Crystal  Space group  Case  Theory  a [angstrom]  Unit-cell parameter b [angstrom]  Lattice constant c [angstrom]  ρ$_{calc}$ [g/cm³]  Mean NN distance [angstrom]  min. Hf–1NN distance [angstrom]
orthorhombic Hf1 O4 Sn1  #65  -1% uniaxial strain along [001]  PBE  6.873  6.916  3.190  7.910  2.085  2.079